- As<sub>2</sub>Ga<sub>2</sub>In<sub>2</sub>O<sub>11</sub>(0001) surface (P321): r2SCAN+rVV10 semilocal ionisation energy 9.66 eV, semilocal electron affinity 8.03 eV
- Na2Ba4C12H7 (P-3m1): DFT-r2SCAN formation energy -0.29 eV per atom
- Co<sub>3</sub>ScSi<sub>2</sub> (Imma), nonmagnetic calculation: DFT-r2SCAN formation energy -0.59 eV per atom
- Cd<sub>6</sub>Hg<sub>3</sub>Li<sub>2</sub>Se<sub>8</sub>SnTe<sub>4</sub> (P-4): a fit to the RPA's screening (on r2SCAN's bands) inverse range of the screening 1.14 Å⁻¹
- Cu<sub>6</sub>FLiO<sub>8</sub> (R3m): DFT-r2SCAN largest atomic moment 0.23 μB, magnetisation 0.13 T, size of the spin polarisation at Fermi level 86 %, lead of parallel spins over the best other order 6.1 meV per magnetic atom
- C<sub>2</sub>CaF<sub>6</sub>O<sub>6</sub>S<sub>2</sub> (R-3): r2SCAN+rVV10 volume 14.5 Å³ per atom
- Bi<sub>2</sub>O<sub>3</sub> (I2<sub>1</sub>3): DFT-HSE06 formation energy -1.02 eV per atom [measured: Bi2O3 (monoclinic, P21/c): formation enthalpy = -574 kJ/mol (298 K)]
- Ga<sub>5</sub>Ni<sub>6</sub>Zn (P-6m2): DFT-r2SCAN density 7.65 g/cm³, energy above competing phases 31 meV/atom, cohesive energy 3.98 eV/atom, states at Fermi level 0.38 per eV per atom